1. Al4InP5 in Imm2: HSE06 (remark: doubtful) mean electron mass 0.34 electron masses
2. Ti2Pt2TlSb in I-42d: LDA mean electron mass 0.75 electron masses
3. CsKO3Sn2 in C2: PBEsol+D3 mean electron mass 0.67 electron masses
4. wurtz-stannite AgCd2GaSe4 in Pmn21: HSE06 mean electron mass 0.11 electron masses
5. CdHgMgSe4Zn in I-4: PBEsol mean electron mass 0.07 electron masses
6. Cs3AgBr4 in Pm-3m: r2SCAN mean electron mass 0.40 electron masses
7. BeCN2 in I-4m2: MN15-L mean electron mass 0.62 electron masses
8. LaO6Sc3 in R3: r²SCAN+D3(BJ)-ATM (remark: doubtful) mean electron mass 3.24 electron masses